DFT results

According to ωB97X-D3(BJ), gaseous GeH3(NHtBu) (name: (tert-butylamino)germane) has a length of the shortest bond between central Ge and ligand H of 1.537 Å, a maximum Ge–H distance (central atom to ligand) of 1.547 Å, an internuclear separation R(Ge–N) of 1.837 Å, a θ_min(H–Ge–H) of 108 degrees, a largest H–Ge–H bond angle of 110 degrees and a smallest H–Ge–N valence angle of 105 degrees.

According to DD-r2SCAN, P replacing Hf in baddeleyite-type HfO₂ (M_tot = 0 μ_B at q = +1, M_tot = 1 μ_B at q = 0, metastable state at q = 0) (remark: one charge is never the lowest (negative U); the host also self-traps holes; such values missed their lab check) has a vertical emission energy for radiative hole capture at charge state 0 of 4.27 eV.